{"formula": "PbAs2O6", "sg": "P-31m", "case": "N on O's site", "xc": "r2SCAN with HSE06 band edges", "zero-phonon energy for electron capture at a centre of charge 0 [eV]": 2.72, "relaxation energy for electron capture in charge state 0 [eV]": 1.21, "mean phonon energy ħω for electron capture at q = 0 [meV]": 57, "lower bound on the HR factor for electron capture at charge 0": 21.2, "classical CC-diagram barrier to nonradiative electron trapping by a defect of charge 0 [eV]": 0.47, "peak photon energy emitted if electron capture by the 0 charge state is radiative [eV]": 1.50}
{"formula": "monoclinic HfO2", "case": "Ba-Li pair (Ba(Hf)–Li(i))", "xc": "DFT (r2SCAN)", "remark": "at or just beyond a band edge in HSE06", "(−3/−1) charge transition level above the VBM [eV]": 4.85}
{"formula": "WO3", "sg": "P21/c", "case": "Fe in an interstitial position (Fe(i))", "xc": "hybrid DFT (HSE06)", "remark": "further charges may be stable", "spectral width of the emission at T = 300 K (h⁺ capture, initial q = +2) [eV]": 0.71}
{"formula": "(101) GdCoC surface", "sg": "P42/mmc", "case": "outermost layer a half-occupied layer of Co, subsurface Gd", "xc": "DFT (r2SCAN)", "surface energy per unit area [J m-2]": 1.74}